We ran DFT-r2SCAN on Gd3InN (Pm-3m, no. 221) and found that its magnetic moment is 4.38 μB/atom. We ran DFT-r2SCAN on Ta2Re (P-3m1, no. 164) and found that its magnetic moment is 0.00 μB/atom.